Calculated properties

monoclinic Zn5S3Se2 (Cm, No. 8), neutral S monovacancy (site 3 of 3), calculated in a cell of 30 atoms | DFT-PBEsol | theoretical widest band gap in the vicinity of the Fermi level 1.230 eV | theoretical ε(lowest unoccupied) − ε(highest occupied) 1.230 eV